| Crystal | System | Method | Remark | Result |
|---|---|---|---|---|
| initially clean TiN(100) in which N is replaced by 3 F, 1.4 per square nanometre | recoil ejection of TiF from the surface, Ti at z_top − 1.79 Å (z_top = highest atom), TiF kicked as one unit along the outward normal, bonded to the surface via 4 Ti-N and 1 Ti-F, A = 0.71 nm², T = 0 K | RPBE on r2SCAN geometries | not checked against measurements | E_removal (neutral TiF to infinite separation, unrelaxed) 6.38 eV |
| Cl-modified a-HfO2 (O → 2 Cl, 7.5 per nm²), initially bare | recoil ejection of HfCl4 from the surface, kick along the outward normal to the entire HfCl4 group with the ligands it shares with neighbours, 2 Hf–Cl and 1 Cl–Hf surface bonds, Hf 1.39 Å beneath the top atom, cell area 1.19 nm², 0 K | PBEsol on r2SCAN geometries | not checked against measurements; a learned potential made the glass | E_removal (neutral HfCl4 to infinite separation, unrelaxed) 3.77 eV |